Formula, Space group, System, Functional, Remark, Result, observed
zinc blende gallium nitride, F-43m, +2.4% biaxial strain in the (110) plane, r2SCAN, -, ε(0) 10.6, "unstrained GaN (zincblende, F-43m): static permittivity 9.4 (300 K)"
trigonal Zn5MgO6, P31m, -, PBEsol, without LO-TO splitting, highest optical phonon frequency at Γ 534 cm⁻¹, -
tetragonal antimony trioxide, P-421c, -, PBEsol, -, ε(0) 25.0, "Sb2O3 (senarmontite, Fd-3m): static permittivity 12.8 (at 1.75-2 MHz)"
orthorhombic Zn2Tm, Imma, -, HSEsol, -, DOS near EF (about ±0.4 eV) 0.458 states/eV per atom; near-EF spin polarization -1.54 %; highest spin magnetic moment among all atomic sites 2.017 Bohr magnetons, -